Computed values

According to DFT (LDA), the (100) surface of Ag2CdSiS4 (space group I-42m) (13.8 Å film) (remark: doubtful: it includes the strain energy of another functional's geometry) has a surface formation energy of 0.83 J/m^2.

According to DFT-r2SCAN, the (110) surface of RuFeIr4 (space group Pmmm) (4.4 Å film) has a work function of 5.32 eV.

According to WC, Cs4HITe(100) surface (space group #107) (film thickness 8.5 Å) (remark: doubtful: it includes the strain energy of another functional's geometry) has a surface formation energy of 0.24 J/m^2.

At the DFT-HSE06 level, P incorporated on the S sublattice (P(S)) in Cs2PdS2 (space group #71) (site fraction 1/14) shows a ΔE_sub of 1.75 eV.

According to TM, Cd incorporated on the Cu sublattice (Cd(Cu)) in Cu2O4Y (space group #15) (site fraction 1/8) (remark: doubtful: it includes the strain energy of another functional's geometry) has a ΔE_sub of -0.18 eV.

At the PET-OMAD-S (machine-learned potential) level, CScSnZr (space group #186) shows a mean atomic volume of 17.7 Å³ per atom.

According to CHGNet 0.3.0 (machine-learned potential), CoF6Rh (space group #148) has a mean atomic volume of 12.9 Å³ per atom.

According to rVV10, Zr2VTe6 (space group C2/m) has a length of lattice vector a of 15.05 Å, a b of 3.929 Å, a c lattice constant of 9.565 Å, a volumetric mass density of 6.166 g/cm³, an average distance from each atom to its closest neighbor of 2.854 Å and a lattice angle β of the conventional cell of 107.9 deg.

According to HISS, Au5LaY4(110) surface (space group #123) (film thickness 7.5 Å) has a DOS near EF (about ±0.2 eV) of 0.624 states/eV per atom.

At the DFT-HSE06 level, Tl3Yb(111) surface (space group #221) (film thickness 10.9 Å) (remark: doubtful) shows a work function of 3.64 eV.

At the HSE12s level, Ni incorporated on the Pt sublattice (Ni(Pt)) in AlMo5PtRu (space group #25) (site fraction 1/4) shows a DOS near EF (about ±0.4 eV) of 0.455 states/eV per atom.

According to DFT-PBEsol, InSnBi (space group P3m1) has a length of lattice vector a of 3.419 Å and a c lattice constant of 8.224 Å.

According to DFT-HSE06, InSe4Sn2(110) surface (space group #122) (film thickness 7.0 Å) has a DOS near EF (about ±0.2 eV) of 0.191 states/eV per atom.

At the HISS level, NiO4Ta (space group #109) shows a calculated maximum bandgap in the neighbourhood of the Fermi energy of 2.476 eV, a calculated gap between the highest occupied and lowest unoccupied levels of 2.476 eV and a maximum atom-resolved spin moment of 1.097 Bohr magnetons.

According to DFT-HSE06, I substituting for Te (site 1 of 3) in MgCd5Te6 (space group P-4m2) (1 in 12) has a calculated maximum bandgap in the neighbourhood of the Fermi energy of 1.385 eV and a calculated gap between the highest occupied and lowest unoccupied levels of 0.000 eV.

According to v2-sregTM, AsCrPd(001) surface (space group #62) (film thickness 15.1 Å) has a DOS near EF (about ±0.2 eV) of 0.396 states/eV per atom, a near-EF spin polarization of 47.53 % and a maximum atom-resolved spin moment of 3.354 Bohr magnetons.

According to HSE03, Si6TaTi2(001) surface (space group #21) (film thickness 19.6 Å) (remark: doubtful: it includes the strain energy of another functional's geometry) has a surface formation energy of 2.21 J/m^2.

According to DFT-HSE06, a neutral missing La atom (v(La)) in As3CuIr4La2 (space group #115) (30-atom simulation cell) has a DOS near EF (about ±0.4 eV) of 0.318 states/eV per atom.

According to DFT-r2SCAN, La7Sr (space group #71) has a formation energy per atom of 0.04 eV per atom.

At the DFT-HSE06 level, Si incorporated on the Al sublattice (Si(Al)) (next to 2 Al and 6 Cu) in Al3Ca2Cu7 (space group #10) (site fraction 1/6) shows a DOS near EF (about ±0.4 eV) of 0.340 states/eV per atom.

At the DFT-r2SCAN level, CrGa6La2 (space group #225) (remark: not the ground state; doubtful) shows a DOS near EF (about ±0.2 eV) of 0.373 states/eV per atom.

At the PBEsol+DMFT level, CoGa2Ti6 (space group #189) shows a largest screened d-shell local moment in the paramagnetic phase of 0.249 Bohr magnetons and a highest instantaneous on-site magnetic moment of the d electrons of 1.665 Bohr magnetons.

According to DFT-PBEsol, AgPd4(001) surface (space group #71) (film thickness 13.8 Å) has a surface formation energy of 2.02 J/m^2.

At the DFT-r2SCAN level, Ge incorporated on the In sublattice (Ge(In)) (site 1 of 6) in Ag4Au5In6 (space group #8) (site fraction 1/18) shows a DOS near EF (about ±0.4 eV) of 0.340 states/eV per atom.

According to PET-OMat-S (machine-learned potential), Co4Ir3Rh(11-20) surface (space group #160) (film thickness 5.3 Å) has a surface formation energy of 2.47 J/m^2.

At the DFT-PBEsol level, Fe2Ir (space group C2/m) (remark: doubtful: it relaxed to a cell whose proportions differ from the given one's by over 8%) shows a mean atomic volume of 12.0 Å³ per atom.

At the vdW-DF3-opt1 level, Pb incorporated on the Sn sublattice (Pb(Sn)) in Sr2PbO4-type Cd2O4Sn (site fraction 1/4) shows a calculated maximum bandgap in the neighbourhood of the Fermi energy of 0.202 eV and a calculated gap between the highest occupied and lowest unoccupied levels of 0.202 eV.

According to DFT-r2SCAN, Au2BaMg2 (space group #139) has a length of lattice vector a of 4.458 Å and a c lattice constant of 12.70 Å.

At the SCAN+rVV10 level, AlO3Ti (space group #62) (remark: doubtful: it includes the strain energy of another functional's geometry) shows a formation energy per atom of -3.27 eV per atom.

At the DFT-r2SCAN level, Cl3Pu(0001) surface (space group #176) (film thickness 6.2 Å) (remark: doubtful: it includes the strain energy of another functional's geometry) shows a surface formation energy of 0.45 J/m^2.

At the HSE12 level, BiCuSr(11-20) surface (space group #194) (film thickness 9.2 Å) shows an electron affinity (EA) of 2.91 eV.

At the DFT-HSE06 level, Ir3Mg2Zn6(001) surface (space group #12) (film thickness 9.5 Å) (remark: doubtful: it includes the strain energy of another functional's geometry) shows a surface formation energy of 1.38 J/m^2.